DFT results

crystal & space group & system & theory & remark & result \\
\hline
InAl3P4 & P-43m & interstitial Pd, an ordered alloy & HSE & - & distance from the Pd atom to its nearest neighbour, P (charge +1) 2.38 Å; distance from the Pd atom to its nearest neighbour, P (charge 0) 2.52 Å \\
InAlP2 & P-4m2 & Pd on In's site & r²SCAN & this charge state isn't settled & distance from the Pd atom to its nearest neighbour, P (charge -1) 2.40 Å; displacement of the Pd atom from the lattice site (charge -1) 0.02 Å \\
zinc-blende AlP & F$\bar{4}$3m & Pd-on-Al substitution & HSE & - & distance from the Pd atom to its nearest neighbour, P (charge -2) 2.36 Å; displacement of the Pd atom from the lattice site (charge -2) 0.06 Å \\